First-principles data

[ωB97X-D3(BJ)] gaseous GeH3(OMe)⁻, doublet, anion of: methoxygermane (remark: the ion is at best metastable): widest angle at germanium between Ge–H and Ge–O bonds = 163 deg
[ωB97X-D3(BJ)] gaseous GeH3(OiPr), name: isopropoxygermane: widest angle at germanium between Ge–H and Ge–O bonds = 111 deg